DFT results

| Compound | Space group | Functional | Remark | Formation energy [eV/atom] |
|---|---|---|---|---|
| Mg₂SiGeAs₄ | I4̄, no. 82 | r2SCAN+rVV10 | - | -0.38 |
| InScK₂O₄ | P2/m, no. 10 | r2SCAN | - | -2.40 |
| Pb₃Cl₃I₂Br | R3, no. 146 | r2SCAN+rVV10 | - | -1.22 |
| SnZn₂SiAs₃P | P1, no. 1 | LDA | doubtful: it includes the strain energy of another functional's geometry | -0.17 |
| Ge₃ScGaTe₆ | R3m, no. 160 | rVV10 | - | -0.36 |
| Mg₂Rb₂AsSb | P4mm, no. 99 | PBEsol | - | -0.62 |
| CaSrNCl | R3̄m, no. 166 | SCAN+rVV10 | - | -1.81 |
| InNaBr₄ | I4̄, no. 82 | PET-OMat-S+D3(BJ) (machine-learned potential) | - | -1.30 |